Calculated properties

- wurtzite AlN (space group P63mc), Hg_Al center, charge +1, spin 1, about Cs symmetry, nucleus: N with 3 Al at 1.85 to 1.90 Å and 1 Hg at 2.11 Å, 3.52 Å from the atom with the most spin, mean of 2 alike: PBEsol on HSE06 geometries ¹⁴N isotropic hyperfine coupling constant 1.16 MHz, dipolar hyperfine coupling T of ¹⁴N (A∥ = A_iso + 2T) 3.20 MHz, ¹⁴N nuclear quadrupole coupling constant 2.63 MHz, net unpaired spin inside the atomic Voronoi polyhedron 0.167 electrons